Task: estimate the GGA-PBEsol result for the (11-20) surface plane of lanthanum cobalt manganese oxide (La2CoMnO6) (space group R-3) (slab thickness = 8.2 Å).
Answer: magnetization M 0.58 μB per atom